At the r²SCAN level, Ti2Pd4Ni2B in I4/mmm shows a formation energy of -0.36 eV atom⁻¹.
According to WC, Hf6InGaN in P3m1 (remark: doubtful: it includes the strain energy of another functional's geometry) has a formation energy of -0.58 eV atom⁻¹.
According to HSE, Zr2SiGeO8 in Pmma has a formation energy of -2.78 eV atom⁻¹.
At the r²SCAN level, LaPtSbO6 in P-31m shows a formation energy of -1.96 eV atom⁻¹.
According to GGA-PBEsol, MoPtGa in Cmmm has a formation energy of -0.23 eV atom⁻¹.
According to r2SCAN+rVV10, Ba2CoAgN in P4/mmm has a formation energy of -0.39 eV atom⁻¹.
According to GGA-PBEsol, Ga7N2P5 in I-4m2 has a formation energy of -0.30 eV atom⁻¹.
According to WC, LaMoN3 in Ama2 has a formation energy of -1.24 eV atom⁻¹.
According to AM05, ZnBi2O6 in Pnnm (remark: doubtful: it includes the strain energy of another functional's geometry) has a formation energy of -0.87 eV atom⁻¹.
According to LAK, Sn2Ta2O7 in C2/m (remark: doubtful: it includes the strain energy of another functional's geometry) has a formation energy of -2.49 eV atom⁻¹.
At the r²SCAN level, Cs3KAg2P2 in Pm shows a formation energy of -0.41 eV atom⁻¹.
According to HSE, ZnTiN2 in P3m1 (remark: doubtful: it includes the strain energy of another functional's geometry) has a formation energy of -0.93 eV atom⁻¹.
According to PET-OMAD-S (machine-learned potential), MgCd2Hg2Se5 in C2/m has a formation energy of -0.46 eV atom⁻¹.
At the GGA-PBEsol level, VFe2Sn3 in Cmmm shows a formation energy of -0.03 eV atom⁻¹.
At the GGA-PBEsol level, Re2Co2Pd2GaAl in P-4m2 shows a formation energy of 0.02 eV atom⁻¹.
According to optB86b-vdW, Zr2Ir3CuSi4 in P-4m2 has a formation energy of -0.76 eV atom⁻¹.
According to RPA@r2SCAN, ScTiNi4Al2 in P-6m2 has a formation energy of -0.53 eV atom⁻¹.
According to DFT-LDA, Zn2Si2As3Sb in C2 has a formation energy of -0.05 eV atom⁻¹.
According to SevenNet-l3i5 (machine-learned potential), Ta3Nb2Pt in Cmmm has a formation energy of -0.22 eV atom⁻¹.
At the r²SCAN level, Ag2CdSnTe4 in I-42m shows a formation energy of -0.27 eV atom⁻¹.
At the BEEF-vdW level, SrPb2Hf3O9 in Cmmm shows a formation energy of -2.90 eV atom⁻¹.
At the N12 level, CuTi2Te4 in C2/m shows a formation energy of -0.55 eV atom⁻¹.
According to r²SCAN, P4Te3 in R-3m has a formation energy of 0.30 eV atom⁻¹.
According to r²SCAN, AuCu2GeTe4 in Ama2 has a formation energy of -0.11 eV atom⁻¹.